MnAmTeO6 [C2/c]
functional: HSE06
calculated least direct gap: 2.52 eV